DFT results

Within PBEsol+DMFT, scandium copper oxide (ScCu7O12) (Im-3) (in the unit cell of YCu7O12) is found to have a maximum long-time d-shell magnetic moment in the paramagnetic phase of 0.162 Bohr magnetons, a largest instantaneous d-shell moment m_inst of 0.992 Bohr magnetons and a mass enhancement factor of 1.364. Within PBEsol+DMFT, intermetallic NbWCo8 (P4/m) is found to have a maximum long-time d-shell magnetic moment in the paramagnetic phase of 0.456 Bohr magnetons, a largest instantaneous d-shell moment m_inst of 1.740 Bohr magnetons and a mass enhancement factor of 1.800. Co6N (P-31m) was studied in PBEsol+DMFT, where its maximum long-time d-shell magnetic moment in the paramagnetic phase equals 0.681 Bohr magnetons, its largest instantaneous d-shell moment m_inst equals 1.597 Bohr magnetons and its mass enhancement factor equals 2.171. Within PBEsol+DMFT, manganese mercury bromide (MnHgBr2) (C2/m) (in the unit cell of MnHgCl2) is found to have a maximum long-time d-shell magnetic moment in the paramagnetic phase of 4.831 Bohr magnetons and a largest instantaneous d-shell moment m_inst of 4.848 Bohr magnetons. iron telluride (Fe2Te) (Cmcm) (in the unit cell of Ni2Te) was studied in PBEsol+DMFT, where its maximum long-time d-shell magnetic moment in the paramagnetic phase equals 0.608 Bohr magnetons, its largest instantaneous d-shell moment m_inst equals 1.961 Bohr magnetons and its mass enhancement factor equals 1.817. intermetallic NbIr2Al6 (Fmmm) was studied in PBEsol+DMFT, where its maximum long-time d-shell magnetic moment in the paramagnetic phase equals 0.327 Bohr magnetons, its largest instantaneous d-shell moment m_inst equals 1.683 Bohr magnetons and its mass enhancement factor equals 1.153. Within PBEsol+DMFT, ordered Ta0.5Nb0.5Mo (Pmmm) is found to have a maximum long-time d-shell magnetic moment in the paramagnetic phase of 0.085 Bohr magnetons, a largest instantaneous d-shell moment m_inst of 1.754 Bohr magnetons and a mass enhancement factor of 1.071. Within PBEsol+DMFT, V2WS2Se4 (Cm) (in the unit cell of WMo2S2Se4) is found to have a maximum long-time d-shell magnetic moment in the paramagnetic phase of 0.427 Bohr magnetons, a largest instantaneous d-shell moment m_inst of 1.829 Bohr magnetons and a mass enhancement factor of 1.373. cobalt rhodium arsenide (CoRhAs2) (P2_1/m) was studied in PBEsol+DMFT, where its maximum long-time d-shell magnetic moment in the paramagnetic phase equals 0.230 Bohr magnetons, its largest instantaneous d-shell moment m_inst equals 1.385 Bohr magnetons and its mass enhancement factor equals 1.318. Within PBEsol+DMFT, intermetallic Ti3Co2Ga3 (P-62m) is found to have a maximum long-time d-shell magnetic moment in the paramagnetic phase of 0.139 Bohr magnetons, a largest instantaneous d-shell moment m_inst of 1.614 Bohr magnetons and a mass enhancement factor of 1.250. Within PBEsol+DMFT, CuO2F (C222_1) (-3% equibiaxial strain in (001)) is found to have a maximum long-time d-shell magnetic moment in the paramagnetic phase of 0.114 Bohr magnetons, a largest instantaneous d-shell moment m_inst of 0.923 Bohr magnetons and a mass enhancement factor of 1.463. AlMnSb2O8 (Cmmm) (on the lattice of CrMnSb2O8) was studied in PBEsol+DMFT, where its maximum long-time d-shell magnetic moment in the paramagnetic phase equals 3.922 Bohr magnetons and its largest instantaneous d-shell moment m_inst equals 3.995 Bohr magnetons. Within PBEsol+DMFT, CoPt2Ni8 (C2/m) (-1% biaxial strain in the (010) plane) is found to have a maximum long-time d-shell magnetic moment in the paramagnetic phase of 1.445 Bohr magnetons, a largest instantaneous d-shell moment m_inst of 1.817 Bohr magnetons and a mass enhancement factor of 2.522. Within PBEsol+DMFT, intermetallic Y3Co7Ni2 (R-3m) is found to have a maximum long-time d-shell magnetic moment in the paramagnetic phase of 0.472 Bohr magnetons, a largest instantaneous d-shell moment m_inst of 1.513 Bohr magnetons and a mass enhancement factor of 1.773. vanadium gallium sulfide (V2GaS4) (I4_1/amd) was studied in PBEsol+DMFT, where its maximum long-time d-shell magnetic moment in the paramagnetic phase equals 2.367 Bohr magnetons and its largest instantaneous d-shell moment m_inst equals 2.678 Bohr magnetons. Within PBEsol+DMFT, Ca2VRh3 (R-3m) is found to have a maximum long-time d-shell magnetic moment in the paramagnetic phase of 0.624 Bohr magnetons, a largest instantaneous d-shell moment m_inst of 2.038 Bohr magnetons and a mass enhancement factor of 1.381.